compound	symmetry	functional	density of states within about 0.2 eV of the Fermi energy [states/eV per atom]	average electron speed at the Fermi level [10⁵ m/s]	polycrystalline shear modulus in the Voigt-Reuss-Hill approximation [GPa]	modulus of elasticity (Hill average) [GPa]	elastic stiffness constant C11 [GPa]	elastic stiffness constant C12 [GPa]
tetragonal Sn1 Ti2 Zn1	P4/mmm, no. 123	DFT (PBEsol)	0.989	2.666	43.11	114.8	182.4	82.01